Simulation summary

[hybrid DFT (HSE06)] cubic TiGe (space group P213): average volume per atom = 16.1 Å³ per atom
[DFT-PBEsol] ZnAsP (space group Cm): average volume per atom = 17.2 Å³ per atom
[DFT (r2SCAN)] tetragonal TiNbMoAl (space group P4mm): average volume per atom = 16.4 Å³ per atom
[N12] Mg2Zn3Al (space group R-3m), +0.8% biaxial strain in the (0001) plane: average volume per atom = 16.9 Å³ per atom